Computed values

La3Cu2O7 [I4/mmm, #139] was studied in PBEsol+U, where its DOS near EF (about ±0.4 eV) equals 0.204 states/eV per atom.
La6BiSe8 [Fm-3m, #225] was studied in PBEsol+U+SOC, where its DOS near EF (about ±0.4 eV) equals 0.549 states/eV per atom.